HSE run on hexagonal ditantalum nitride (P-31m), -0.75% biaxial strain parallel to (0001) finished: atomic volume = 13.1 Å3/atom
GGA-PBEsol run on AuRhSe2 (P63/mmc) (remark: without LO-TO splitting) finished: maximum zone-center phonon frequency (no LO-TO splitting) = 288 1/cm